## Na2InBiIBr5 (P1)
r2SCAN results
electron band mass: 0.81 m_e

## IrRh (R$\bar{3}$m, rhombohedral)
PET-OMAD-S (machine-learned potential) results
bulk modulus K: 335 GPa

## MgAg$_2$PbSe$_4$ (I$\bar{4}$2m, tetragonal)
LDA results
DOS within ~0.2 eV of E$_F$: 0.209 states/eV per atom

## CuInAl$_2$Ga$_2$O$_8$ (Imm2, orthorhombic)
r2SCAN results
volumetric mass density: 5.726 g/cm³
mean nearest-neighbour distance: 1.940 angstrom
unit-cell edge length a: 5.798 angstrom
lattice parameter b: 6.008 angstrom
cell parameter along the c axis: 8.321 angstrom
mean bond length at the Al site for 6-fold coordination: 1.923 angstrom